DFT results

Calculations on a substitutional gold impurity at the zirconium site (Au_{Zr}) in monoclinic ZrO2 in P2_1/c (charge -1, atom: Au with 4 O at 1.96 to 2.03 Å, part of the defect) with PBEsol ΔSCF on r2SCAN geometries (remark: such values missed their lab check, which had only other elements; the frozen core may make Au's shifts too large) yield an Au 4f BE shift referenced to the gold-on-zirconium defect with charge -3 of 2.41 eV.